Calculated properties

Within rev-vdW-DF2, Rh(cyclo[CH2CHCHCHCHCH])/Rh(211) is found to have a nearest-neighbour distance from adsorbate Rh to surface Rh of 2.55 Å, a shortest C–Rh bond length between adsorbate and surface of 2.16 Å, a d(Rh–C) in the adsorbate of 2.11 Å and a longest C–C bond in the adsorbed species of 1.51 Å.